First-principles data

## YSc2N3 in P-3m1, neutral Sc vacancy, 24-atom cell, from the pure elements
PBE results
remark: doubtful: it includes the strain energy of another functional's geometry
ΔEf: 9.56 eV

## NbZr₃C₄ in #166, Cᵢ⁰, vs. pure elements, 32 atoms/cell
PBEsol results
ΔEf: 3.77 eV